{"formula": "Heusler LiAg₂Sn", "xc": "r²SCAN", "E_form [eV per atom]": -0.19}
{"formula": "CaIrIn2Ga2", "sg": "Pmma", "xc": "r²SCAN", "E_form [eV per atom]": -0.55}